DFT results

At the harmonic transition-state theory on rev-vdW-DF2 level, CHC(ads) → C2(ads) + H(ads) on the Mo(111) surface (remark: this method missed its lab check on barriers) shows a log10 of the forward rate constant in s⁻¹ (200 °C) of 9.4, a log10 of the forward rate constant in s⁻¹ (300 °C) of 10.1, a log10 of the forward rate constant in s⁻¹ (400 °C) of 10.6 and a log10 of the backward rate constant in s⁻¹ (300 °C, per site at unit coverages) of 6.4.

According to harmonic transition-state theory on rev-vdW-DF2, H2* → 2 H* on C2H5-precovered Ru(10-15) (5.9 C2H5/nm²) (1.35 nm² cell) (remark: this method missed its lab check on clean surfaces' barriers; the layer rearranges into a lower form than its reference; it may split as it lands; the barrier may be too high, as the path starts above the reactants' lowest state; counts from the reactant's rearranged layer; the top may be too high, as its layer is in a higher form than the reactant's; the search may have missed a lower arrangement of the layer) has a log10 of the forward rate constant in s⁻¹ (200 °C) of 6.7, a log10 of the forward rate constant in s⁻¹ (300 °C) of 7.8 and a log10 of the forward rate constant in s⁻¹ (400 °C) of 8.6.